LAK run on Sr3WSe6 (C2/m) finished: median energy of the optical transitions = 1.285 eV